## pristine Rh(111), ordered monolayer of the thiol C10H5F17S (R-SH → RS* + ½ H2, R = 1H,1H,2H,2H-perfluorodecyl), packing density 2.68 molecules/nm², 1 per supercell
BEEF-vdW on rev-vdW-DF2 geometries results
remark: not checked against measurements
SAM formation energy per molecule vs the unfunctionalized surface and gas-phase precursor (negative if exothermic): -2.43 eV
work function of the unfunctionalized surface: 5.36 eV

## rutile SnO2, defect pair of a Ga dopant on a Sn site and H in an interstitial position (Ga_Sn–H_i), charge 0, Cs symmetry, local vibrational mode: the 4th highest of 4, mostly of atoms other than the defect's H, in a phonon gap
r²SCAN results
remark: its lab check passed, but had no case like this
harmonic frequency ω: 429 cm^-1
harmonic wavenumber after ¹⁶O → ¹⁸O isotopic substitution of one oxygen atom 0.98 Å from the defect's hydrogen: 416 cm^-1

## amorphous phase of In-Ga-Zn-O with 4:2:3 cation stoichiometry, In atom (with a share of the trapped electrons; neighbours O at 2.21, 2.25, 2.25 and 2.35 Å; nearest metal In at 2.86 Å; 1.75 Å from the defect) at an O vacancy (charge 0; the missing O was bonded to 2 In and 1 Zn; nearest metals In at 1.8 Å, Zn at 2.0 Å, In at 2.1 Å, In at 3.5 Å and Ga at 3.5 Å)
LAK on r²SCAN geometries results
remark: such values missed their lab check, which had only other elements; a learned potential made the glass; the sign means little, as η is near 1
¹¹⁵In quadrupole coupling C_Q (eQV_zz/h): -205 MHz
asymmetry parameter of the nuclear quadrupole interaction: 0.93

## the reaction AlFI* → AlI* + F* on Al-terminated Ni2Al3(10-11)
optB88-vdW//rev-vdW-DF2 results
remark: this method puts whole depositions too far uphill
reaction energy at infinite separation of the adsorbed species: -0.27 eV